| Formula | System | Functional | avg. bond length (stretching bonds) [Å] |
|---|---|---|---|
| Q³ α-cristobalite SiO2(101) surface (4.9 SiOH nm⁻²) | band of the O-H stretch of OH bonded to Si (2 modes per cell) at the reacting site before the step O-H* + Hf(MeCp)2Me(OMe) → O-Hf(MeCp)2(OMe)* + CH4, 1.6 nm² cell | rev-vdW-DF2 | 0.976 |